Calculated properties

Calculations on an O atom (bonded to 2 In and 2 Zn at 1.97 to 2.35 Å) in amorphous phase of InGaZnO₄ (270 K/ps quench) (defect-free, melt-quenched sample 4) with r2SCAN with semicore states (remark: such values missed their lab check; a learned potential made the glass) yield a ¹⁷O quadrupole coupling C_Q (eQV_zz/h) of 2.82 MHz.